First-principles data

| crystal | case | functional | ⟨r(Pt–OOH)⟩ [Å] | mean Pt–O(H2O) bond length [Å] | mean number of solute–H···OH₂ hydrogen bonds to the outer waters | mean number of H-bonds accepted by the solute from the outer waters |
|---|---|---|---|---|---|---|
| [Pt(OH)₄(H₂O)₂](aq) | octahedral structure, 2S + 1 = 1 | B3LYP-D4/C-PCM with 12 explicit outer waters | 2.004 | 2.076 | 6.3 | 8.3 |
| [Pt(OH)(H₂O)₃]+ (solvent: water) | SP-4 geometry, singlet spin state | B3LYP-D4/C-PCM with 12 explicit outer waters | 2.010 | 2.057 | 6.7 | 3.7 |